Simulation summary

1. CaCu5-type LaCu5 [P6/mmm]: r2SCAN+rVV10 ρ_calc 8.25 g/cm3, formation energy with respect to competing phases -15 meV/atom, cohesion energy 4.28 eV atom⁻¹, total density of states (TDOS) at EF 0.60 per eV per atom
2. Lu2Ni2I [P63/mmc]: r2SCAN+rVV10 ρ_calc 9.10 g/cm3, formation energy with respect to competing phases 76 meV/atom, cohesion energy 4.76 eV atom⁻¹, total density of states (TDOS) at EF 0.70 per eV per atom
3. Cs2CaI4 [I4/mmm]: r2SCAN+rVV10 ρ_calc 3.87 g/cm3, formation energy with respect to competing phases 28 meV/atom, cohesion energy 3.18 eV atom⁻¹
4. Mo3Te3I [R-3]: r2SCAN+D4 ρ_calc 7.13 g/cm3, formation energy with respect to competing phases -9 meV/atom, total density of states (TDOS) at EF 0.41 per eV per atom
5. Cs2ZrH4F2 [I4/mmm]: r2SCAN+rVV10 ρ_calc 3.37 g/cm3, formation energy with respect to competing phases 182 meV/atom, cohesion energy 3.41 eV atom⁻¹
6. Li4CeSi2 [R-3m]: r2SCAN+rVV10 ρ_calc 2.94 g/cm3, formation energy with respect to competing phases 30 meV/atom, cohesion energy 3.29 eV atom⁻¹
7. barium carbonate [P6322]: r2SCAN meta-GGA ρ_calc 3.85 g/cm3, cohesion energy 6.02 eV atom⁻¹; vs experiment: BaCO3 (witherite, Pnma): density 4.3 g/cm³
8. ruthenium tetroxide [I-43m], treated as non-magnetic: r2SCAN+rVV10 ρ_calc 3.34 g/cm3, cohesion energy 4.28 eV atom⁻¹; vs experiment: RuO4 (orthorhombic): density 3.29 g/cm³ (294 K)
9. RbHfS2 [P63/mmc]: r2SCAN+rVV10 ρ_calc 5.98 g/cm3, formation energy with respect to competing phases 52 meV/atom, cohesion energy 5.10 eV atom⁻¹, total density of states (TDOS) at EF 0.34 per eV per atom
10. Sr(NO3)2 [Pa-3]: r2SCAN+rVV10 ρ_calc 3.08 g/cm3, formation energy with respect to competing phases -354 meV/atom, cohesion energy 4.41 eV atom⁻¹; vs experiment: density 2.986 g/cm³
11. gallium selenide [P-3m1]: r2SCAN+D4 ρ_calc 4.99 g/cm3, formation energy with respect to competing phases 5 meV/atom; vs experiment: GaSe (hexagonal): density 5.03 g/cm³ (300 K)
12. CaZn3 [P63/mmc]: r2SCAN meta-GGA ρ_calc 4.95 g/cm3, formation energy with respect to competing phases 91 meV/atom, cohesion energy 1.83 eV atom⁻¹, total density of states (TDOS) at EF 0.41 per eV per atom
13. BaPdPbBi [Cmcm]: r2SCAN+rVV10 ρ_calc 9.06 g/cm3, formation energy with respect to competing phases 12 meV/atom, cohesion energy 3.78 eV atom⁻¹, total density of states (TDOS) at EF 0.45 per eV per atom
14. Ca2HgN [P-3m1]: GGA-PBEsol ρ_calc 5.78 g/cm3, total density of states (TDOS) at EF 0.39 per eV per atom
15. rubidium tetraperoxotantalate [I-42m]: r2SCAN meta-GGA ρ_calc 4.68 g/cm3, formation energy with respect to competing phases 94 meV/atom, cohesion energy 4.31 eV atom⁻¹
16. CuNbOF4 [C2]: r2SCAN meta-GGA ρ_calc 4.25 g/cm3, formation energy with respect to competing phases 85 meV/atom, cohesion energy 5.02 eV atom⁻¹
17. HfGeAs [P4/nmm]: r2SCAN meta-GGA ρ_calc 9.78 g/cm3, formation energy with respect to competing phases 54 meV/atom, cohesion energy 5.08 eV atom⁻¹, total density of states (TDOS) at EF 0.31 per eV per atom
18. NaZnPS4 [I-4]: r2SCAN+rVV10 ρ_calc 2.76 g/cm3, formation energy with respect to competing phases 6 meV/atom, cohesion energy 3.43 eV atom⁻¹
19. Tc3As7 [R3]: r2SCAN meta-GGA ρ_calc 7.33 g/cm3, formation energy with respect to competing phases 427 meV/atom, cohesion energy 3.72 eV atom⁻¹, total density of states (TDOS) at EF 0.73 per eV per atom
20. Pd2P3S [P-1]: r2SCAN meta-GGA ρ_calc 5.38 g/cm3, cohesion energy 4.03 eV atom⁻¹
21. Cs2MoO2F4 [Cm]: r2SCAN meta-GGA ρ_calc 4.57 g/cm3, formation energy with respect to competing phases -68 meV/atom, cohesion energy 4.61 eV atom⁻¹
22. Ca2BeI6 [Cm]: r2SCAN+rVV10 ρ_calc 4.21 g/cm3, formation energy with respect to competing phases 92 meV/atom, cohesion energy 3.25 eV atom⁻¹
23. potassium peroxide [Cmce]: r2SCAN meta-GGA ρ_calc 2.44 g/cm3, formation energy with respect to competing phases -91 meV/atom, cohesion energy 3.03 eV atom⁻¹; vs experiment: density 2.4 g/cm³
24. LiCrS2 [R3m]: r2SCAN meta-GGA ρ_calc 3.13 g/cm3, formation energy with respect to competing phases 48 meV/atom, cohesion energy 3.99 eV atom⁻¹; vs experiment: LiCrS2 (ordered NiAs type, P-3m1): density 3.26 g/cm³ (X-ray density, X-ray diffraction)